Calculated properties

At the HSE06+D3(BJ) level, a neutral sulfur-on-selenium antisite defect (S_Se) in MoVS3Se (Pmm2) (24-atom cell) (remark: doubtful: the cells may be in different spin or electronic states, so their differences needn't come from the stated change) shows an average DOS within approximately ±0.4 eV of the Fermi level of 0.293 states/eV per atom.